barium scandium cobalt oxide (Ba2Sc2CoO6) (Fmmm) | PBE+U | formation enthalpy: -3.09 eV atom⁻¹
ordered In0.6Ga0.4P (R3m) | LDA | formation enthalpy: -0.27 eV atom⁻¹
Pb2SbTaO6 (Amm2) | r2SCAN (remark: doubtful: it includes the strain energy of another functional's geometry) | formation enthalpy: -1.87 eV atom⁻¹
barium zinc boride (BaZn2B2) (I4/mmm) | PBEsol (remark: doubtful: it includes the strain energy of another functional's geometry) | formation enthalpy: 0.37 eV atom⁻¹
SnGe7Si4 (Cm) | PBE | formation enthalpy: 0.06 eV atom⁻¹
copper indium gallium oxide (Cu4In3GaO8) (P2/m) | PBE (remark: doubtful: it includes the strain energy of another functional's geometry) | formation enthalpy: -1.09 eV atom⁻¹
Hf2VN3 (P-3m1) | MACE-MPA-0 (machine-learned potential) | formation enthalpy: -1.54 eV atom⁻¹
NaPAsI (P4mm) | PBEsol+SOC (remark: doubtful: it includes the strain energy of another functional's geometry) | formation enthalpy: -0.21 eV atom⁻¹
scandium indium oxide (ScIn3O6) (R3) | LAK (remark: doubtful: it includes the strain energy of another functional's geometry) | formation enthalpy: -2.46 eV atom⁻¹
magnesium cadmium zinc telluride (Mg2CdZnTe4) (P3m1) | BLYP+D3(BJ) | formation enthalpy: -0.59 eV atom⁻¹
ordered Al0.5Ga0.5P (P4/mmm) | SevenNet-l3i5 (machine-learned potential) | formation enthalpy: -0.22 eV atom⁻¹
InGaSeTe (P4mm) | optB88-vdW (remark: doubtful: it includes the strain energy of another functional's geometry) | formation enthalpy: -0.06 eV atom⁻¹